Simulation summary

OFR2 predicts that PbF2 [Fm-3m, cubic] has a zone-centre transverse optical phonon frequency of 110 cm^-1. Measurements on it find a zone-centre TO phonon of 103 cm⁻¹ (fluorite, F1u mode, infrared). revPBE gives FeSb2O4 [P42/mbc] (remark: the highest polar mode's) a zone-centre transverse optical phonon frequency of 643 cm^-1. RPBE gives brucite MgO2H2 [P-3m1, trigonal] (remark: it relaxed far from the starting structure; the highest polar mode's) a zone-centre transverse optical phonon frequency of 3792 cm^-1. revPBE gives TiS3 [P21/m, monoclinic] (remark: the highest polar mode's) a zone-centre transverse optical phonon frequency of 549 cm^-1. RPBE predicts that alpha-Sn has a zone-centre transverse optical phonon frequency of 167 cm^-1 and a zone-center LO phonon frequency of 167 cm^-1. Experiment gives Sn (Fd-3m) a zone-centre TO phonon of 200 cm⁻¹ (diamond, k = 0) and a zone-centre LO phonon of 197 cm⁻¹ (α, 300 K). rev-vdW-DF2 predicts that CoRbF3 [Pm-3m, cubic] (remark: the highest polar mode's) has a zone-centre transverse optical phonon frequency of 365 cm^-1. DFT (PBEsol) predicts that zinc-blende BP [F-43m, cubic] has a zone-centre transverse optical phonon frequency of 812 cm^-1. As measured, it has a zone-centre TO phonon of 101.7 meV (zincblende, 300 K). B3LYP gives KPb2Cl5 [P21/c] (remark: the highest polar mode's) a zone-centre transverse optical phonon frequency of 210 cm^-1. r²SCANh predicts that SiP2O7 [Pa-3] (remark: the highest polar mode's) has a zone-centre transverse optical phonon frequency of 1238 cm^-1. revPBE predicts that orthorhombic FeGdO3 (remark: the highest polar mode's) has a zone-centre transverse optical phonon frequency of 487 cm^-1. r2SCAN meta-GGA predicts that chalcostibite CuSbS2 (remark: the highest polar mode's) has a zone-centre transverse optical phonon frequency of 340 cm^-1. revPBE predicts that CsCl-type TlBr [Pm-3m, cubic] (remark: negative for an imaginary frequency, so the structure is unstable in this method) has a zone-centre transverse optical phonon frequency of -24.7 cm^-1. Experiment gives it a zone-centre TO phonon of 43 cm⁻¹ (infrared reflectivity oscillator fit). PBE0 predicts that rock-salt PbTe (remark: negative for an imaginary frequency, though too near zero to be told from a real one) has a zone-centre transverse optical phonon frequency of -13.8 cm^-1. Experiment gives it a zone-centre TO phonon of 31 cm⁻¹ (NaCl structure). PET-OMat, harmonic, on a structure that the potential relaxed and DFT didn't gives zinc-blende GaN [F-43m] a zone-centre transverse optical phonon frequency of 513 cm^-1. Experiment gives it a zone-centre TO phonon of 555 cm⁻¹ (zincblende, 298 K, Raman). revPBE+D3 predicts that xenotime TmPO4 (remark: the highest polar mode's) has a zone-centre transverse optical phonon frequency of 1035 cm^-1. PBEsol+U gives rock-salt TmTe [Fm-3m, cubic] (4f electrons in the valence) a zone-centre transverse optical phonon frequency of 111 cm^-1. In the lab, TmTe (Fm-3m) shows a zone-centre TO phonon of 115 cm⁻¹ (IR reflectivity). optB88-vdW predicts that alpha-CsCl [Pm-3m, cubic] has a zone-centre transverse optical phonon frequency of 102 cm^-1. When it is measured, the zone-centre TO phonon is 99 cm⁻¹ (infrared reflectivity oscillator fit). HSEsol gives Ruddlesden-Popper TiSr2O4 [I4/mmm, tetragonal] (remark: the highest polar mode's) a zone-centre transverse optical phonon frequency of 566 cm^-1. revPBE predicts that 1T-ZrSe2 [P-3m1, trigonal] (remark: it relaxed far from the starting structure; the highest polar mode's) has a zone-centre transverse optical phonon frequency of 242 cm^-1. PBE+D3 gives KNb3O8 [Cmcm] (remark: the highest polar mode's) a zone-centre transverse optical phonon frequency of 971 cm^-1. revTPSS gives zinc-blende ZnSe [F-43m] a zone-centre transverse optical phonon frequency of 199 cm^-1. When ZnSe (F-43m) is measured, the zone-centre TO phonon is 210 cm⁻¹ (zincblende, 300 K). B3LYP gives orthorhombic YFeO3 [Pnma] (remark: the highest polar mode's) a zone-centre transverse optical phonon frequency of 539 cm^-1. r²SCAN+rVV10 predicts that normal spinel Al2MgO4 (remark: the highest polar mode's) has a zone-centre transverse optical phonon frequency of 681 cm^-1. BEEF-vdW predicts that rock-salt RbBr has a zone-centre transverse optical phonon frequency of 78.6 cm^-1. Measurements on it find a zone-centre TO phonon of 88 cm⁻¹ (infrared reflectivity oscillator fit). PBE+U predicts that ilmenite TiNiO3 (remark: the highest polar mode's) has a zone-centre transverse optical phonon frequency of 665 cm^-1. RPBE predicts that Fe12BaO19 [P63/mmc, hexagonal] (remark: the highest polar mode's) has a zone-centre transverse optical phonon frequency of 570 cm^-1. B3LYP gives rock-salt NaF [Fm-3m] a zone-centre transverse optical phonon frequency of 238 cm^-1. In the lab, NaF (Fm-3m) shows a zone-centre TO phonon of 248 cm⁻¹ (single crystal). r²SCAN-L gives rock-salt SrSe a zone-centre transverse optical phonon frequency of 136 cm^-1. Measurements on it find a zone-centre TO phonon of 141 cm⁻¹. r2SCAN meta-GGA predicts that zinc-blende CdTe has a zone-centre transverse optical phonon frequency of 136 cm^-1. Experimentally, CdTe (F-43m) has a zone-centre TO phonon of 4.3 THz. vdW-DF-cx predicts that rock-salt YbS [Fm-3m] has a zone-centre transverse optical phonon frequency of 240 cm^-1. Measurements on it find a zone-centre TO phonon of 199 cm⁻¹ (IR). B3LYP gives wolframite-type MgWO4 [P2/c] (remark: the highest polar mode's) a zone-centre transverse optical phonon frequency of 872 cm^-1. r2SCAN meta-GGA gives cubic BaF2 [Fm-3m] a zone-centre transverse optical phonon frequency of 185 cm^-1. When it is measured, the zone-centre TO phonon is 184 cm⁻¹ (fluorite, 298 K).